1. diffusion of silver along the Σ3 (111)[1-10] symmetrical tilt grain boundary in face-centered cubic copper: r²SCAN (remark: this method missed its lab check) migration energy of the substitutional silver–copper vacancy complex along [1-10] 0.78 eV, migration energy of the substitutional silver–copper vacancy complex along [11-2] 0.78 eV